Calculated properties

| Formula | Space group | Theory | Magnetic moment [Bohr magnetons per atom] |
|---|---|---|---|
| Be2Ge2AsP3 | #5 | DFT-HSE06 | 0.00 |